Computed values

Within PBEsol, Pt2Co2GeSi3 (Pm, #6) is found to have an average volume per atom of 13.5 Å³ per atom.

ZrSi2C3 (P63mc) was studied in PET-MAD-S 1.6 (machine-learned potential), where its lowest zone-center optical phonon frequency (negative if imaginary) equals 27.07 1/cm.

Within PBEsol, Nb3Zn (Pmm2, #25) is found to have a D(E) averaged from about 0.2 eV below to about 0.2 eV above EF of 0.980 states/eV per atom and a mean carrier speed at the Fermi energy of 3.053 10⁵ m/s.

In2BSb3 (P-3m1, #164) (under biaxial strain of +2% in the (11-20) plane, other dimensions fixed) was studied in r2SCAN, where its theoretical E_gap equals 0.00 eV.

bismuth(III) selenide (Bi2Se3) (Pnma, #62) (under biaxial strain of -4.5% in the (010) plane, other dimensions fixed) was studied in PBE+D3(BJ), where its orientationally averaged effective hole mass (harmonic average) equals 0.843 m0, its strain energy per atom equals 36.95 meV atom⁻¹ and its half-trace of the in-plane stress tensor (compression negative) equals -5.463 GPa. When unstrained Bi2Se3 (R-3m) is measured, the hole mass is 0.125 m_e.

Within HSE06, In3GaP2As2 (R3m) is found to have a theoretical minimum direct energy gap of 0.609 eV.

Mn2HfTiO6 (R3, #146) (under biaxial strain of +1% in the (0001) plane, other dimensions fixed) was studied in LDA, where its largest on-site spin moment equals 4.108 μB, its strain energy per atom equals 2.478 meV atom⁻¹ and its half-trace of the in-plane stress tensor (compression negative) equals 4.174 GPa.

Within LAK, In3Al3N4As2 (P3m1, #156) (biaxially strained by +1.5% in the (0001) plane) is found to have a D(E) averaged from about 0.4 eV below to about 0.4 eV above EF of 0.040 states/eV per atom.